{"compound": "KO3", "space_group": "I4/mcm", "method": "r2SCAN", "K_0 [GPa]": 22}
{"compound": "LaRuPtGa2", "space_group": "P4/nmm", "method": "r2SCAN", "K_0 [GPa]": 122}
{"compound": "Mg2Si", "space_group": "P-62m", "method": "r2SCAN", "K_0 [GPa]": 61, "expt.": "Mg2Si (Fm-3m): bulk modulus = 55 GPa (Voigt average from measured stiffnesses)"}
{"compound": "NiCo3O8", "space_group": "R-3m", "method": "r2SCAN+U+rVV10", "K_0 [GPa]": 82}
{"compound": "AgCuSe2", "space_group": "C2/m", "method": "r2SCAN", "K_0 [GPa]": 40}
{"compound": "HgIn", "space_group": "R-3m", "method": "r2SCAN", "K_0 [GPa]": 35}
{"compound": "Fe2Ni6Rh", "space_group": "C2/m", "method": "r2SCAN", "K_0 [GPa]": 215}
{"compound": "Mn2IrS6", "space_group": "P-1", "method": "r2SCAN+rVV10", "K_0 [GPa]": 42}
{"compound": "LaCo4Ge6", "space_group": "I-42m", "method": "r2SCAN", "K_0 [GPa]": 137}
{"compound": "LaAuBi2", "space_group": "I4/mmm", "method": "r2SCAN+rVV10", "K_0 [GPa]": 67}
{"compound": "SrYS2", "space_group": "R-3m", "method": "r2SCAN", "K_0 [GPa]": 74}
{"compound": "Ce8Re13B12", "space_group": "R-3m", "method": "r2SCAN", "K_0 [GPa]": 224}
{"compound": "Mo2GaC MAX phase", "method": "r2SCAN", "K_0 [GPa]": 204}
{"compound": "VMnPd6", "space_group": "P4/mmm", "method": "r2SCAN", "K_0 [GPa]": 169}
{"compound": "Rh2PdGa3", "space_group": "P4/mmm", "method": "r2SCAN", "K_0 [GPa]": 187}
{"compound": "Y3Mg3CuGe2", "space_group": "P-62m", "method": "r2SCAN", "K_0 [GPa]": 72}